Computed values

amorphous phase of InGaZnO4 (3 K/ps quench), Ga atom (bonded to 4 O; 3.33 Å from the defect) at an O vacancy (charge 0; the missing O was bonded to 3 In and 1 Zn; nearest metals Zn at 1.7 Å, In at 1.8 Å, In at 2.6 Å, In at 3.1 Å and In at 3.3 Å) | r²SCAN (remark: not checked against measurements; a learned potential made the glass; with the core hole its sign may differ) | Ga 1s binding energy shift in the initial-state approximation, relative to the Ga mean in the pristine film: -0.06 eV | initial-state contribution to the Ga 1s binding energy shift, referenced to the same atom with no defect present: -0.07 eV